[DFT (r2SCAN)] Chevrel-phase Mo6BiSe8: lattice constant a = 9.626 Å, lattice constant c = 11.88 Å
[DFT-PBEsol] Ni2AuSn in I4/mmm, indium dopant on a tin site, 1 in 8: lattice constant a = 5.773 Å, lattice constant c = 6.831 Å, mean distance from the doped site to its 12 nearest neighbours = 2.756 Å, change in volume per atom = -0.121 %
[DFT (r2SCAN)] scheelite scandium vanadate: lattice constant a = 4.851 Å, lattice constant c = 10.62 Å
[hybrid DFT (HSE06)] SrHfV2O8 in P-1: lattice constant a = 8.870 Å, lattice constant b = 5.718 Å, lattice constant c = 7.348 Å